DFT (r2SCAN) predicts that recoil-free γ-ray resonance absorption by tin-119 in ZrSn<sub>2</sub> (P6<sub>2</sub>22) has a Sn isomer shift relative to CaSnO<sub>3</sub> or SnO<sub>2</sub> of 2.02 mm/s, a Sn quadrupole splitting of 1.11 mm/s, a V<sub>zz</sub> at the Sn nucleus of -12.5 ×10²¹ V/m² and an EFG asymmetry (Sn) of 0.68. r2SCAN+rVV10 gives Cs<sub>2</sub>SrH<sub>2</sub>F<sub>2</sub> (I4/mmm) a calculated E<sub>g</sub> of 3.91 eV. DFT (r2SCAN) predicts that YSc<sub>3</sub>Rh (Pmmn) has a plasma frequency of 2.58 eV, an rms band velocity at the Fermi level of 2.51 ×10⁵ m/s, a ρλ of 19.4 ×10⁻¹⁶ Ω m², a lowest plasma frequency ω<sub>p</sub> of 1.80 eV, a maximum plasma frequency of 3.42 eV and a ρλ along the most favorable axis of 11.4 ×10⁻¹⁶ Ω m². r2SCAN+U shifted to the HSE06 gap gives Fe<sub>3</sub>Al<sub>2</sub>Si<sub>3</sub>O<sub>12</sub> (Cc) an E<sub>onset</sub> (direct absorption, α = 10/μm) of 6.21 eV, a direct contribution to the absorption coefficient at 589 nm of 0.00 per μm and a theoretical maximum power conversion efficiency of a 0.5 μm thick solar cell from direct absorption of 0.0 %.